DFT results

r2SCAN meta-GGA run on Na₂MgPd₂ [I4/mmm] finished: D_calc = 4.65 g/cm3, decomposition energy ΔEd (compound minus competing phases) = 34 meV per atom, E_coh = 2.73 eV atom⁻¹, density of states at the Fermi level = 0.26 per eV per atom
r2SCAN meta-GGA run on strontium oxyorthosilicate [P4/ncc] finished: D_calc = 4.72 g/cm3, decomposition energy ΔEd (compound minus competing phases) = 6 meV per atom, E_coh = 5.91 eV atom⁻¹
r2SCAN meta-GGA run on La₂ScGaO₆ [P2₁/c] finished: D_calc = 6.46 g/cm3, decomposition energy ΔEd (compound minus competing phases) = 9 meV per atom, E_coh = 6.57 eV atom⁻¹
r2SCAN meta-GGA run on SrAl2S4 [C2/c] finished: D_calc = 2.52 g/cm3, decomposition energy ΔEd (compound minus competing phases) = 53 meV per atom, E_coh = 4.61 eV atom⁻¹
r2SCAN meta-GGA run on YPaO₄ [R3̄m] finished: D_calc = 8.02 g/cm3, E_coh = 7.58 eV atom⁻¹
r2SCAN meta-GGA run on AuAl₃ [Cmcm], NM calculation finished: D_calc = 6.48 g/cm3, E_coh = 3.80 eV atom⁻¹, density of states at the Fermi level = 0.317 per eV per atom
r2SCAN meta-GGA run on NiZn10Si9P20 [I-4] finished: D_calc = 3.49 g/cm3, decomposition energy ΔEd (compound minus competing phases) = 48 meV per atom, E_coh = 3.58 eV atom⁻¹, density of states at the Fermi level = 0.13 per eV per atom
r2SCAN+U run on NiHf(BO₃)₂ [R3̄] finished: D_calc = 6.09 g/cm3, decomposition energy ΔEd (compound minus competing phases) = 0 meV per atom
r2SCAN+rVV10 run on YAl₃Te₆ [P3̄1c] finished: D_calc = 3.74 g/cm3, decomposition energy ΔEd (compound minus competing phases) = 27 meV per atom, E_coh = 3.85 eV atom⁻¹
r2SCAN+rVV10 run on GaHfSe3 [P-3m1] finished: D_calc = 6.47 g/cm3, decomposition energy ΔEd (compound minus competing phases) = 2 meV per atom, E_coh = 4.76 eV atom⁻¹
r2SCAN+rVV10 run on NaCaYMgCo₃Si₃ [P4/nmm] finished: D_calc = 3.93 g/cm3, decomposition energy ΔEd (compound minus competing phases) = 32 meV per atom, E_coh = 4.41 eV atom⁻¹, density of states at the Fermi level = 0.46 per eV per atom
r2SCAN meta-GGA run on dinickel phosphide [Pnma] finished: D_calc = 7.48 g/cm3, decomposition energy ΔEd (compound minus competing phases) = 55 meV per atom, E_coh = 4.70 eV atom⁻¹, density of states at the Fermi level = 0.66 per eV per atom [experimental value: Ni2P (hexagonal, P-62m): density 7.33 g/cm³]
r2SCAN meta-GGA run on Sr₂GaRuO₆ [I4/m] finished: D_calc = 6.19 g/cm3, decomposition energy ΔEd (compound minus competing phases) = -19 meV per atom, E_coh = 5.27 eV atom⁻¹
r2SCAN meta-GGA run on Ag₃Ga₂Te₅ [Imm2] finished: D_calc = 5.96 g/cm3, decomposition energy ΔEd (compound minus competing phases) = 30 meV per atom, E_coh = 2.82 eV atom⁻¹, density of states at the Fermi level = 0.37 per eV per atom
r2SCAN+rVV10 run on Hf2RuTe2 [I4/mmm] finished: D_calc = 10.41 g/cm3, E_coh = 5.62 eV atom⁻¹, density of states at the Fermi level = 0.507 per eV per atom
r2SCAN+rVV10 run on NaSn6Ge24MoTe32 [Cm] finished: D_calc = 6.11 g/cm3, E_coh = 3.29 eV atom⁻¹, density of states at the Fermi level = 0.18 per eV per atom